DFT results

We ran DFT (r2SCAN) on intermetallic Mg3Ni2PdIn3 [P-62m] and found that its imaginary dielectric function ε2 (interband only) at 0.5 eV is 65, its imaginary dielectric function ε2 (interband only) at 0.75 eV is 67, its imaginary dielectric function ε2 (interband only) at 1 eV is 44, its imaginary dielectric function ε2 (interband only) at 1.25 eV is 32, its imaginary dielectric function ε2 (interband only) at 1.5 eV is 19 and its imaginary dielectric function ε2 (interband only) at 2 eV is 17.
When lanthanum gallium nitride (LaGaN) [Cmcm] is calculated with DFT (r2SCAN), the imaginary dielectric function ε2 (interband only) at 3 eV is 7.5 and the imaginary dielectric function ε2 (interband only) at 5 eV is 8.1.
When yttrium rhodium arsenide (YRh3As) [I4mm] is calculated with DFT (r2SCAN), the imaginary dielectric function ε2 (interband only) at 3 eV is 16 and the imaginary dielectric function ε2 (interband only) at 5 eV is 6.3.
When antiperovskite CuCo3N is calculated with DFT (r2SCAN), the imaginary dielectric function ε2 (interband only) at 0.5 eV is 32, the imaginary dielectric function ε2 (interband only) at 0.75 eV is 27, the imaginary dielectric function ε2 (interband only) at 1 eV is 31, the imaginary dielectric function ε2 (interband only) at 1.25 eV is 27, the imaginary dielectric function ε2 (interband only) at 1.5 eV is 16 and the imaginary dielectric function ε2 (interband only) at 2 eV is 24.